First-principles data

Formula	Space group	Functional	Volume [Å³ per atom]
hexagonal B4 S1 Sc3	P-6m2	DFT-r2SCAN	11.8
trigonal Ba1 Pb1 Sn1	P-3m1	r²SCAN+rVV10	36.2